Nb2MoIn intermetallic (space group P4/mmm) by r2SCAN -> imaginary part of the dielectric constant due to interband transitions at 0.5 eV 30, imaginary part of the dielectric constant due to interband transitions at 0.75 eV 36, imaginary part of the dielectric constant due to interband transitions at 1 eV 36, imaginary part of the dielectric constant due to interband transitions at 1.25 eV 33, imaginary part of the dielectric constant due to interband transitions at 1.5 eV 31, imaginary part of the dielectric constant due to interband transitions at 2 eV 28
YNi4Pd intermetallic (space group F-43m) by r2SCAN -> imaginary part of the dielectric constant due to interband transitions at 3 eV 10, imaginary part of the dielectric constant due to interband transitions at 5 eV 7.6
MgZr5In6 (space group C2/m) by r2SCAN -> imaginary part of the dielectric constant due to interband transitions at 0.5 eV 57, imaginary part of the dielectric constant due to interband transitions at 0.75 eV 37, imaginary part of the dielectric constant due to interband transitions at 1 eV 26, imaginary part of the dielectric constant due to interband transitions at 1.25 eV 22, imaginary part of the dielectric constant due to interband transitions at 1.5 eV 22, imaginary part of the dielectric constant due to interband transitions at 2 eV 19
thorium protactinium oxide ThPa2O6 (space group P-3m1) by r2SCAN -> imaginary part of the dielectric constant due to interband transitions at 3 eV 0.31, imaginary part of the dielectric constant due to interband transitions at 5 eV 1.3